compound & case & theory & remark & shear domain wall width (Frenkel-Kontorova model) [nm] \\
\hline
a parallel bilayer of MoS2 sliding from AbA BcB to AbA CaC stacking & at +2% biaxial strain, sites lettered from the bottom, anions in capitals & LDA & the same calculation in r2SCAN+rVV10 missed its lab check & 3.24 \\
R-type 2L-WSe$_{2}$ in a sliding-induced stacking transition from AbA BcB to AbA CaC & at -4% biaxial strain, sites lettered from the bottom, anions in capitals & LDA & the same calculation in r2SCAN+rVV10 missed its lab check & 4.70 \\
untwisted (0°) bilayer InSe under in-plane interlayer translation from AbbA BccB to AbbA CaaC & at -4% biaxial strain, sites lettered from the bottom, anions in capitals & r2SCAN+rVV10 & this method missed its lab check & 4.08 \\